* 4H-carborundum (P6₃mc), complex of a substitutional Mg impurity at the Si site and a substitutional P impurity at the Si site (Mg_Si–P_Si), 4H polytype, charge +1, spin 1, on the quasi-cubic site of Si and the quasi-cubic site of Si, about C1 symmetry, nucleus: Si with 4 C at 1.85 to 1.88 Å, 1.85 Å from the atom with the most spin: PBEsol on HSE06 geometries (remark: the isotropic part lacks core polarization) ²⁹Si a_iso 9.82 MHz, ²⁹Si anisotropic HFCC A_aniso (A∥ = A_iso + 2A_aniso) -0.49 MHz
* diamond cubic elemental silicon, complex of a substitutional Au impurity and a substitutional Se impurity (Au_Si–Se_Si), charge +2, spin 1/2, about Cs symmetry, nucleus: Si with 4 Si at 2.35 to 2.37 Å, 7.82 Å from the atom with the most spin, mean of 2 alike: HSE06 hybrid DFT (remark: the isotropic part lacks core polarization) ²⁹Si a_iso -9.29 MHz, ²⁹Si anisotropic HFCC A_aniso (A∥ = A_iso + 2A_aniso) -2.67 MHz